We ran DFT-HSE06 on an O vacancy in amorphous In-Ga-Zn oxide (In:Ga:Zn = 5:1:6) (162-atom sample no. 2, Fermi level at the conduction band minimum, against ½O2) (remark: a learned potential made the glass; not checked against measurements; corrected for the glass's own relaxation) and found that its formation energy of the most stable site plus percolation barrier for migration, charge +2 is 3.04 eV.
We ran HSE06 (relaxed in HSE06) on oxygen vacancy in amorphous mixed In–Ga oxide, metal ratio In:Ga = 2:1 (averaged across samples, EF at the CBM, relative to half the O2 energy) (remark: a learned potential made the glass; not checked against measurements) and found that its formation energy of the most stable site plus percolation barrier for migration, charge +2 is 2.73 eV.
When H interstitial in 2:1:1 (In:Ga:Zn) amorphous In-Ga-Zn oxide (averaged across samples, EF at the CBM, relative to half the H2 energy) is calculated with DFT-HSE06 (remark: a learned potential made the glass; the activation energy is too high, to judge by measurements), the formation energy of the most stable site plus percolation barrier for migration, charge +1 is 0.11 eV.
When oxygen vacancy in amorphous mixed In–Zn oxide, metal ratio In:Zn = 1:3 (153-atom model no. 6, EF = E_CBM, chemical potential from ½O2) is calculated with HSE06 (relaxed in HSE06) (remark: a learned potential made the glass; not checked against measurements; corrected for the glass's own relaxation), the formation energy of the most stable site plus percolation barrier for migration, charge +2 is 3.03 eV.
We ran HISS on a-InGaZnO4 (cooled at 270 K/ps) with interstitial H (168-atom model no. 4, EF = E_CBM, chemical potential from ½H2) (remark: a learned potential made the glass; the activation energy is too high, to judge by measurements) and found that its formation energy of the most stable site plus percolation barrier for migration, charge +1 is 0.54 eV.
We ran HISS on hydrogen interstitial defect in a-In-Ga-O, In/Ga = 3/1 (180-atom model no. 1, EF = E_CBM, chemical potential from ½H2) (remark: a learned potential made the glass; the activation energy is too high, to judge by measurements; the highest saddle's energy is only estimated) and found that its formation energy of the most stable site plus percolation barrier for migration, charge +1 is 0.28 eV.
When an O vacancy in amorphous In-Zn oxide (In:Zn = 5:1) (174-atom sample no. 2, Fermi level at the conduction band minimum, against ½O2) is calculated with DFT-HSE06 (remark: a learned potential made the glass; not checked against measurements), the formation energy of the most stable site plus percolation barrier for migration, charge +2 is 2.12 eV.
When V_O in a-In-Ga-Zn-O (In:Ga:Zn = 1:1:2) (162-atom model no. 8, EF = E_CBM, chemical potential from ½O2) is calculated with DFT-HSE06 (remark: a learned potential made the glass; not checked against measurements; corrected for the glass's own relaxation), the formation energy of the most stable site plus percolation barrier for migration, charge +2 is 3.52 eV.
When V_O in a-In-Ga-Zn-O (In:Ga:Zn = 3:1:2) (averaged across samples, EF at the CBM, relative to half the O2 energy) is calculated with HSE06 (relaxed in HSE06) (remark: a learned potential made the glass; not checked against measurements), the formation energy of the most stable site plus percolation barrier for migration, charge +2 is 3.05 eV.
When hydrogen interstitial defect in a-Ga-Zn-O, Ga/Zn = 1/2 (156-atom model no. 6, EF = E_CBM, chemical potential from ½H2) is calculated with DD-PBE0 (remark: a learned potential made the glass; the activation energy is too high, to judge by measurements; a lower path may be missing), the formation energy of the most stable site plus percolation barrier for migration, charge +1 is 1.31 eV.
When an O vacancy in amorphous In-Ga oxide (In:Ga = 1:5) (180-atom sample no. 4, Fermi level at the conduction band minimum, against ½O2) is calculated with DFT-HSE06 (remark: a learned potential made the glass; not checked against measurements; corrected for the glass's own relaxation), the formation energy of the most stable site plus percolation barrier for migration, charge +2 is 4.24 eV.
We ran HSE06 (relaxed in HSE06) on H interstitial in 1:2:1 (In:Ga:Zn) amorphous In-Ga-Zn oxide (averaged across samples, EF at the CBM, relative to half the H2 energy) (remark: a learned potential made the glass; the activation energy is too high, to judge by measurements) and found that its formation energy of the most stable site plus percolation barrier for migration, charge +1 is 0.53 eV.
We ran DFT-r2SCAN on V_O in a-In-Ga-Zn-O (In:Ga:Zn = 2:1:3) (162-atom model no. 2, EF = E_CBM, chemical potential from ½O2) (remark: a learned potential made the glass; not checked against measurements; corrected for the glass's own relaxation) and found that its formation energy of the most stable site plus percolation barrier for migration, charge +2 is 2.45 eV.
We ran HISS on missing oxygen atom in the amorphous In2O3 network (180-atom model no. 5, EF = E_CBM, chemical potential from ½O2) (remark: a learned potential made the glass; not checked against measurements) and found that its formation energy of the most stable site plus percolation barrier for migration, charge +2 is 2.86 eV.
We ran DD-PBE0 on an O vacancy in amorphous In-Ga-Zn oxide (In:Ga:Zn = 2:3:1) (174-atom sample no. 5, Fermi level at the conduction band minimum, against ½O2) (remark: a learned potential made the glass; not checked against measurements) and found that its formation energy of the most stable site plus percolation barrier for migration, charge +2 is 4.52 eV.
We ran DFT-HSE06 on interstitial H in amorphous In-Ga-Zn oxide (In:Ga:Zn = 1:1:4) (156-atom sample no. 6, Fermi level at the conduction band minimum, against ½H2) (remark: a learned potential made the glass; the activation energy is too high, to judge by measurements) and found that its formation energy of the most stable site plus percolation barrier for migration, charge +1 is 0.26 eV.
When an O vacancy in amorphous Ga-Zn oxide (Ga:Zn = 5:1) (174-atom sample no. 1, Fermi level at the conduction band minimum, against ½O2) is calculated with DFT-r2SCAN (remark: a learned potential made the glass; not checked against measurements; corrected for the glass's own relaxation; a lower path may be missing), the formation energy of the most stable site plus percolation barrier for migration, charge +2 is 4.86 eV.
We ran HISS on H interstitial in 3:1:1 (In:Ga:Zn) amorphous In-Ga-Zn oxide (168-atom model no. 5, EF = E_CBM, chemical potential from ½H2) (remark: a learned potential made the glass; the activation energy is too high, to judge by measurements; the highest saddle's energy is only estimated) and found that its formation energy of the most stable site plus percolation barrier for migration, charge +1 is 0.58 eV.
We ran HISS on hydrogen interstitial defect in a-Ga-Zn-O, Ga/Zn = 1/1 (162-atom model no. 5, EF = E_CBM, chemical potential from ½H2) (remark: a learned potential made the glass; the activation energy is too high, to judge by measurements) and found that its formation energy of the most stable site plus percolation barrier for migration, charge +1 is 1.26 eV.
When missing oxygen atom in the amorphous Ga2O3 network (180-atom model no. 1, EF = E_CBM, chemical potential from ½O2) is calculated with HISS (remark: a learned potential made the glass; not checked against measurements; the highest saddle's energy is only estimated), the formation energy of the most stable site plus percolation barrier for migration, charge +2 is 6.78 eV.
When V_O in a-In-Ga-Zn-O (In:Ga:Zn = 1:3:6) (154-atom model no. 1, EF = E_CBM, chemical potential from ½O2) is calculated with DD-PBE0 (remark: a learned potential made the glass; not checked against measurements), the formation energy of the most stable site plus percolation barrier for migration, charge +2 is 5.58 eV.
When oxygen vacancy in amorphous mixed In–Zn oxide, metal ratio In:Zn = 1:2 (averaged across samples, EF at the CBM, relative to half the O2 energy) is calculated with HISS (remark: a learned potential made the glass; not checked against measurements), the formation energy of the most stable site plus percolation barrier for migration, charge +2 is 3.88 eV.
We ran HISS on hydrogen interstitial defect in a-Ga-Zn-O, Ga/Zn = 1/5 (150-atom model no. 4, EF = E_CBM, chemical potential from ½H2) (remark: a learned potential made the glass; the activation energy is too high, to judge by measurements) and found that its formation energy of the most stable site plus percolation barrier for migration, charge +1 is 0.68 eV.
When an O vacancy in amorphous In-Ga-Zn oxide (In:Ga:Zn = 10:1:1) (177-atom sample no. 3, Fermi level at the conduction band minimum, against ½O2) is calculated with HSE06 (relaxed in HSE06) (remark: a learned potential made the glass; not checked against measurements; corrected for the glass's own relaxation), the formation energy of the most stable site plus percolation barrier for migration, charge +2 is 2.30 eV.